DFT results

Q: What does PET-OMat-S (machine-learned potential) give for the Co3 Ir2 (001) surface in Immm (film thickness 6.5 Å)?
A: The specific surface energy is 2.6 J m-2.

Task: estimate the PET-MAD-S 1.6 (machine-learned potential) result for a sheet of Al2InGaSe4.
Answer: enthalpy of mixing from the two-dimensional end members In<sub>3</sub>GaSe<sub>4</sub> and Al<sub>3</sub>GaSe<sub>4</sub> of the same structure type -7.893 meV per atom

Task: estimate the DFT-PBE result for the C1 Ge1 Sn2 (10-10) surface in P6<sub>3</sub>mc (film thickness 10.1 Å) (remark: doubtful: it includes the strain energy of another functional's geometry).
Answer: specific surface energy 0.5 J m-2

Q: What does DFT-PBEsol give for ordered Cd<sub>0.2</sub>Zn<sub>0.8</sub>S in R3m (remark: without LO-TO splitting)?
A: The top zone-centre optical mode is 344 1/cm.

Q: What does PBE+D3 give for a two-dimensional structure of lead tetrafluoride in I4/mmm (N = 3 layers)?
A: The ionization potential (IP) is 10.6 eV.

Task: estimate the DFT-PBEsol result for the C2 Ta1 Ti1 (11-20) surface in R-3m (film thickness 9.3 Å).
Answer: specific surface energy 3.9 J m-2

Q: What does DFT-PBEsol give for the ordered In<sub>0.4</sub>Ga<sub>0.4</sub>Al<sub>0.2</sub>As (100) surface in Imm2 (film thickness 6.2 Å)?
A: The conduction band minimum below the vacuum level is 4.9 eV.

Q: What does PET-MAD-S 1.6 (machine-learned potential) give for a neutral W-on-Mo antisite (W<sub>Mo</sub>) in ordered W<sub>0.875</sub>Mo<sub>0.125</sub> in P-4m2 (Mo-rich environment, 32 atoms per supercell)?
A: The defect formation enthalpy ΔH<sub>f</sub> is -0.2 eV.